First-principles data

With transition-state theory on ωB97M-V//r2SCAN+rVV10, we obtain for the reaction O-[C3H9Si]* + ZrCl4 → O-ZrCl3* + [C3H9Si]Cl at a full inhibitor layer of (dimethylamino)trimethylsilane (bound by SiMe3(NMe2) + H* → SiC3H9* + C2H7N; 2.8 per nm²), less one molecule per cell, on amorphous SiO2 with 4.1 OH/nm² (lateral cell area 1.45 nm², under 10 Pa of gas) (remark: not checked against measurements; one patch of a glass that a learned potential made; the slab has a lower form; with estimated vibrations) a log10(r_net / s⁻¹) per site at 150 °C, competing reactions neglected of -5.8, a log10(r_net / s⁻¹) per site at 250 °C, competing reactions neglected of -4.7 and a log10(r_net / s⁻¹) per site at 350 °C, competing reactions neglected of -4.0.